Simulation summary

Formula & Space group & System & experimental value & Functional & Remark & Electron-phonon resistivity at 300 K [μΩ cm] \\
\hline
hexagonal close-packed magnesium metal & - & +3% equibiaxial strain in (0001) & unstrained Mg (P63/mmc): resistivity = 4.45 μΩ cm (99% purity) & DFT-r2SCAN & - & 5 \\
LiPt & P-6m2 & - & - & DFT-PBEsol & - & 4 \\
AlB2-type zirconium diboride & P6/mmm & -0.8% equibiaxial strain in (11-20) & unstrained ZrB2 (P6/mmm): resistivity = 9.2 μΩ cm (298 K) & DFT-r2SCAN & - & 5 \\
fcc lanthanum & - & - & resistivity = 65 μΩ cm (fcc, 273.15 K, ideal resistivity, impurity part subtracted) & DFT-PBEsol & doubtful & 92 \\
Ti (titanium) & Fm-3m & - & Ti (P63/mmc): resistivity = 42 μΩ cm (bulk) & DFT-PBEsol & - & 36 \\
ε-zirconium dihydride & - & - & - & DFT-r2SCAN & - & 15 \\
AlB2-type TiB2 & P6/mmm & -4.5% biaxial strain in the (0001) plane, other dimensions held & unstrained TiB2 (P6/mmm): resistivity = 6.7 μΩ cm (single crystal, 298 K, 16.5 and 90 deg from growth axis) & DFT-r2SCAN & - & 4 \\